Simulation summary

Crystal  Symmetry  Case  Functional  Result  experiment
Co₂MnPd  P4mm, no. 99  -  DFT (r2SCAN)  magnetic moment 1.95 μB/atom  -
germanium difluoride  Pnma, no. 62  under biaxial strain of +1.5% in the (001) plane  PBE+D3(BJ)  lattice constant a 8.560 Å; lattice constant b 5.418 Å; lattice constant c 4.322 Å; density 3.665 g/cm³; mean distance to the nearest neighbour 1.898 Å; shortest distance from Ge to its first shell of neighbours 1.850 Å  unstrained GeF2 (orthorhombic, P212121): density 3.64 g/cm³ (298 K)
zinc(II) selenide  P6₃mc, no. 186  keeping the ZnS lattice  HSE06+D3(BJ)-ATM  calculated band gap 3.01 eV  unstrained ZnSe (zincblende, F-43m): band gap 2.7 eV (298 K)
YBaCuFeO5  P4mm  +1.5% uniaxial strain along [001]  DFT (LDA)  volume 12.1 Å³/atom  -
HS₂Sc  Cmc2₁, no. 36  -  PBE+D3(BJ)  lattice constant a 3.719 Å; lattice constant b 15.98 Å; lattice constant c 5.085 Å; density 2.420 g/cm³; mean distance to the nearest neighbour 1.948 Å; shortest distance from S to its first shell of neighbours 1.366 Å  -
scheelite-type zirconium germanate  -  +1.5% [001] uniaxial strain  HSE06@PBE  calculated band gap 5.96 eV  -
LiNaNbO₆Ta  R3, no. 146  +0.5% [1-100] uniaxial strain  DFT-PBE  energy relative to the unstrained cell 0.088 meV/atom; uniaxial stress, positive in tension 0.760 GPa  -
FeGeHf  P-62m, no. 189  -  rev-vdW-DF2  calculated band gap 0.00 eV  -